Computed values

[r²SCAN+rVV10] TiS₂/ML MoSi₂N₄: unrelaxed work of separation = 0.300 J/m², spacing = 3.26 Å, work function of the contact = 5.92 eV, change of vacuum level on adding the sheet = -0.494 eV
[r²SCAN+rVV10 with HSE06 band edges] P21/m TaS3(10-2) on Pm-3m ScF3(110) (remark: this method failed a lab check: a barrier's change between two metals on one substrate): electron barrier = 1.52 eV, hole barrier = 7.28 eV
[r²SCAN+rVV10] Sc₄C₃(110) [I-43d] on top of Xe(110) [Fm-3m]: work of separation = 0.207 J/m², shortest distance across = 3.25 Å, interface dipole = 1.26 eV
[r2SCAN] TiNi6Cu [P4/mmm]: volume = 11.1 Å³ per atom
[r²SCAN+rVV10] PdTe₂(0001) [P-3m1] on top of C(110) [Fd-3m], fit 2: shortest distance across = 2.25 Å
[r²SCAN+rVV10 with HSE06 band edges] Fm-3m LiF(100) on Pm-3m KTaO3(100): valence offset (film less substrate) = -2.76 eV, conduction offset (film less substrate) = 5.66 eV
[r²SCAN+rVV10] TaSi₂(0001) [P6₄22] on top of HfSe₂(0001) [P-3m1] (remark: this method failed a lab check: work of separation): work of separation = 0.693 J/m²
[r2SCAN] Sc₅C [#166]: shear modulus = 38 GPa, Young's modulus = 96 GPa